DFT results

r2SCAN molecular dynamics predicts that a primary knock-on gallium atom in cubic gallium(III) phosphide (space group F-43m, no. 216) (13.1 eV PKA bonded to 4 P, 144-atom supercell, 0 K, recoil along [0.27 -0.77 1], 48° from the direction to a bonded neighbor, impact parameter 0.9 Å relative to the Ga atom 3.8 Å ahead, single trajectory) has a primary knock-on atom (PKA) kinetic energy Ek at a simulation time of 60.68 fs of 2.45 eV, a primary knock-on atom (PKA) kinetic energy Ek at a simulation time of 90.62 fs of 0.91 eV, a primary knock-on atom (PKA) kinetic energy Ek at a simulation time of 132.36 fs of 0.24 eV, a primary knock-on atom (PKA) kinetic energy Ek at a simulation time of 194.98 fs of 0.05 eV, a primary knock-on atom (PKA) kinetic energy Ek at a simulation time of 294.11 fs of 0.03 eV and a primary knock-on atom (PKA) kinetic energy Ek at a simulation time of 434.98 fs of 0.11 eV.
r2SCAN molecular dynamics gives a primary knock-on aluminum atom in aluminum trifluoride (α-AlF3, CN = 6 (F), 176 atoms, 0 K, knock-on along the Miller–Bravais direction [-0.28 1 -0.72 -0.28], 24° from the closest bond, miss distance 0.8 Å to the F atom 1.6 Å in front, one MD run with 74 eV PKA energy) a primary knock-on atom (PKA) kinetic energy Ek at a simulation time of 3.43 fs of 60.57 eV, a primary knock-on atom (PKA) kinetic energy Ek at a simulation time of 4.96 fs of 45.43 eV, a primary knock-on atom (PKA) kinetic energy Ek at a simulation time of 7.29 fs of 39.10 eV, a primary knock-on atom (PKA) kinetic energy Ek at a simulation time of 10.62 fs of 37.27 eV, a primary knock-on atom (PKA) kinetic energy Ek at a simulation time of 16.15 fs of 32.71 eV and a primary knock-on atom (PKA) kinetic energy Ek at a simulation time of 24.46 fs of 23.11 eV.
r2SCAN molecular dynamics gives a recoiling Mo atom in MoS2 (2H polytype, bonded to 6 S, 150-atom cell at 0 K, at r2SCAN+rVV10's lattice, kicked along [-1 0.73 0.27 -0.02], 55° from pointing at a bonded neighbour, on a line that passes 0.8 Å from the Mo atom 3.1 Å ahead, one trajectory after a recoil of 42.8 eV) a primary knock-on atom (PKA) kinetic energy Ek at a simulation time of 763.85 fs of 0.32 eV and a primary knock-on atom (PKA) kinetic energy Ek at a simulation time of 1147.28 fs of 0.02 eV.
r2SCAN molecular dynamics gives a recoiling Se atom in WSe2 (2H polytype, bonded to 3 W, 150-atom cell at 0 K, at r2SCAN+rVV10's lattice, kicked along [-1 0.24 0.76 0.03], 38° from pointing at a bonded neighbour, on a line that passes 1.0 Å from the Se atom 3.1 Å ahead, one trajectory after a recoil of 27.1 eV) a primary knock-on atom (PKA) kinetic energy Ek at a simulation time of 61.49 fs of 5.13 eV, a primary knock-on atom (PKA) kinetic energy Ek at a simulation time of 93.31 fs of 1.14 eV, a primary knock-on atom (PKA) kinetic energy Ek at a simulation time of 141.98 fs of 1.41 eV, a primary knock-on atom (PKA) kinetic energy Ek at a simulation time of 206.88 fs of 0.62 eV, a primary knock-on atom (PKA) kinetic energy Ek at a simulation time of 311.6 fs of 0.36 eV and a primary knock-on atom (PKA) kinetic energy Ek at a simulation time of 463.81 fs of 0.53 eV.